Formula; Symmetry; Case; Method; Remark; Result
Zn3Te2Cl2; I213; -; PBE0-1/3+SOC; -; calculated VBM–CBM gap 3.7 eV
monoclinic Y3LuB4; Cm, No. 8; biaxially strained by +1.6% in the (001) plane; MS-B86bl; doubtful: the cell isn't fully relaxed; cell volume per atom 18 Å^3/atom
tetragonal K2ZnSnTe4; I-42m, No. 121; -; r²SCAN; -; formation enthalpy -0.8 eV/atom
In3GaSb4; R3m; -; rev-vdW-DF2; -; density of states within about 0.2 eV of the Fermi energy 0.046 states/eV per atom
HfTaTi2N4; Cmmm; -; GGA-PBEsol; without LO-TO splitting; highest phonon wavenumber at q = 0 (without LO–TO splitting) 634 cm-1
TaNb3AsN3; Pmm2; -; rev-vdW-DF2; -; calculated VBM–CBM gap 0.0 eV
tetragonal Co2MnAl; P4/mmm, No. 123; -; optB88-vdW; -; cell volume per atom 11 Å^3/atom
rhombohedral Y2ZnFe3; R-3m, No. 166; -; PET-OMat-S (machine-learned potential); -; lowest ω_opt(Γ) (< 0 if imaginary) 112.2 cm-1
rhombohedral AgInGe2O6; R3, No. 146; -; GGA-PBEsol; -; "density of states within about 0.2 eV of the Fermi energy 0.277 states/eV per atom; Voigt–Reuss–Hill shear modulus 79.72 GPa; Young's modulus (Voigt–Reuss–Hill average) 206.2 GPa; elastic modulus C11 326.3 GPa; elastic modulus C12 150.9 GPa; elastic modulus C13 86.11 GPa"
tetragonal MgAlGaSnAs4; I-4, No. 82; -; GGA-PBEsol; -; cell volume per atom 25 Å^3/atom
Pb4Se3S; Cm; -; LDA; -; calculated minimum direct band gap 0.923 eV
orthorhombic LaYRu2Co2B4; C222, No. 21; -; SevenNet-l3i5 (machine-learned potential); -; formation enthalpy -0.5 eV/atom